Simulation summary

Calculations on IrRuZnGa in F4̄3m with PBEsol yield a formation energy from the elements of -0.22 eV atom⁻¹.
With HSE06, we obtain for YCu₇O₁₂ in Im3̄ (remark: doubtful: it includes the strain energy of another functional's geometry) a formation energy from the elements of -0.64 eV atom⁻¹.
Calculations on Ba₂Pt₄In₃Ga in P4̄m2 with PET-OMat-S (machine-learned potential) yield a formation energy from the elements of -0.67 eV atom⁻¹.
Calculations on BeCu2SiTe4 in I-42m with r2SCAN yield a formation energy from the elements of -0.19 eV atom⁻¹.
With rev-vdW-DF2, we obtain for TiReTe₄ in Pmmn a formation energy from the elements of -0.29 eV atom⁻¹.
With r2SCAN, we obtain for Pt₄Si in P4/nmm (remark: doubtful: it includes the strain energy of another functional's geometry) a formation energy from the elements of -0.47 eV atom⁻¹.
Calculations on RuCu₄Ni in Amm2 with r2SCAN (remark: doubtful: it includes the strain energy of another functional's geometry) yield a formation energy from the elements of 0.15 eV atom⁻¹.
With PBEsol, we obtain for La₄NiPdN₄ in Cmmm a formation energy from the elements of -1.23 eV atom⁻¹.